First-principles data

SiC (R-3m) / PBE+D4 / shear modulus (Hill average): 170.8 GPa / Young's modulus (Hill average): 398.1 GPa / elastic constant C11: 477.8 GPa / elastic constant C12: 72.43 GPa / elastic constant C13: 42.26 GPa [measured: SiC (hexagonal, P63mc): Young's modulus = 448 GPa; SiC (phase not stated): shear modulus = 169 GPa (296 K, listed among synthetic fibers)]
LuTaO4 (lutetium tantalate) (Immm, orthorhombic) / MACE-MPA-0+D3(BJ) (machine-learned potential) / shear modulus (Hill average): 82.65 GPa / Young's modulus (Hill average): 216.8 GPa / highest zone-centre vibration of the computed cell: 821.2 cm⁻¹ / energy relative to the Cmmm order: -14.87 meV/atom / Poisson's ratio (Hill average): 0.312 / longitudinal speed of sound in a polycrystal: 5.766 km/s
TiMoCN (R3m, rhombohedral) / PET-MAD-S 1.6 (machine-learned potential) / shear modulus (Hill average): 127.6 GPa / Young's modulus (Hill average): 331.9 GPa / elastic constant C11: 423.6 GPa / elastic constant C12: 190.4 GPa / elastic constant C13: 207.4 GPa / elastic constant C33: 441.2 GPa
HfWVC2 (R3m, rhombohedral) / PET-OMat-S (machine-learned potential) / shear modulus (Hill average): 129.8 GPa / Young's modulus (Hill average): 328.4 GPa / elastic constant C11: 418.5 GPa / elastic constant C12: 112.3 GPa / elastic constant C13: 151.5 GPa / elastic constant C33: 429.2 GPa
Hf2Ta3MoC6 (Cm) / MACE-MPA-0 (machine-learned potential) / shear modulus (Hill average): 221.8 GPa / Young's modulus (Hill average): 545.8 GPa
MgSnN2 (magnesium tin nitride) (P3m1, trigonal) / PET-OMat-S (machine-learned potential) / shear modulus (Hill average): 59.48 GPa / Young's modulus (Hill average): 151.4 GPa / elastic constant C11: 207.8 GPa / elastic constant C12: 81.37 GPa / elastic constant C13: 57.63 GPa / elastic constant C33: 194.0 GPa
zinc-blende yttrium nitride / r2SCAN+rVV10 / shear modulus (Hill average): 32.98 GPa / Young's modulus (Hill average): 90.65 GPa / energy relative to the rocksalt structure: 328.6 meV/atom / Poisson's ratio (Hill average): 0.374 / longitudinal speed of sound in a polycrystal: 5.909 km/s
ScMnNi4In2 (R-3m, rhombohedral) / MACE-MPA-0 (machine-learned potential) / shear modulus (Hill average): 38.38 GPa / Young's modulus (Hill average): 104.2 GPa / elastic constant C11: 201.5 GPa / elastic constant C12: 91.58 GPa / elastic constant C13: 70.40 GPa / elastic constant C33: 223.8 GPa
Cd3Al2O6 (R3m, rhombohedral) / SevenNet-0 (machine-learned potential) / shear modulus (Hill average): 19.09 GPa / Young's modulus (Hill average): 54.46 GPa / elastic constant C11: 130.4 GPa / elastic constant C12: 107.7 GPa / elastic constant C13: 108.6 GPa / elastic constant C33: 254.3 GPa
YInAl2N4 (R3m, rhombohedral) / PET-OMAD-S+D3(BJ) (machine-learned potential) / shear modulus (Hill average): 129.6 GPa / Young's modulus (Hill average): 319.7 GPa / elastic constant C11: 394.6 GPa / elastic constant C12: 140.9 GPa / elastic constant C13: 66.73 GPa / elastic constant C33: 462.4 GPa
cubic potassium aluminate / DFT-PBEsol / shear modulus (Hill average): 36.67 GPa / Young's modulus (Hill average): 97.53 GPa / elastic constant C11: 113.0 GPa / elastic constant C12: 86.72 GPa / elastic constant C44: 70.60 GPa
NaAuSe (P4/nmm) / DFT-PBEsol (remark: doubtful) / shear modulus (Hill average): 14.04 GPa / Young's modulus (Hill average): 38.04 GPa / elastic constant C11: 66.56 GPa / elastic constant C12: 30.50 GPa / elastic constant C13: 33.28 GPa / elastic constant C33: 64.57 GPa
cinnabar cadmium telluride, on the lattice of HgTe / PET-MAD-S 1.6 (machine-learned potential) (remark: doubtful) / shear modulus (Hill average): 15.03 GPa / Young's modulus (Hill average): 39.27 GPa / elastic constant C11: 50.66 GPa / elastic constant C12: 19.36 GPa / elastic constant C13: 27.59 GPa / elastic constant C33: 55.72 GPa [measured: unstrained CdTe (F-43m): shear modulus = 13.9 GPa (polycrystal); unstrained CdTe (cubic, F-43m): Young's modulus = 36.52 GPa]
MgZn2Se3 (Imm2, orthorhombic) / SevenNet-l3i5 (machine-learned potential) / shear modulus (Hill average): 17.24 GPa / Young's modulus (Hill average): 46.48 GPa / Poisson's ratio (Hill average): 0.348 / longitudinal speed of sound in a polycrystal: 4.110 km/s / transverse speed of sound in a polycrystal: 1.984 km/s / elastic Debye temperature: 227.8 K
Ga3Sb2As (Imm2, orthorhombic) / PET-MAD-S 1.6 (machine-learned potential) / shear modulus (Hill average): 33.48 GPa / Young's modulus (Hill average): 83.08 GPa / Poisson's ratio (Hill average): 0.241 / Vickers hardness (empirical estimate): 5.056 GPa / longitudinal speed of sound in a polycrystal: 4.237 km/s / transverse speed of sound in a polycrystal: 2.477 km/s
Mg6CdZnS8 (Cmmm) / MACE-MPA-0 (machine-learned potential) / shear modulus (Hill average): 42.03 GPa / Young's modulus (Hill average): 105.4 GPa / Poisson's ratio (Hill average): 0.254 / longitudinal speed of sound in a polycrystal: 6.179 km/s / transverse speed of sound in a polycrystal: 3.547 km/s / elastic Debye temperature: 447.4 K